Calculated properties

When an Ag dopant on a Pb site ($\mathrm{Ag_{Pb}}$) (site 1 of 2) in Pb$_7$SnS$_8$ in I4/mmm, No. 139 (1 in every 14 substituted) is calculated with LDA (remark: doubtful: it includes the strain energy of another functional's geometry), the ΔE$_{sub}$ is 1.34 eV.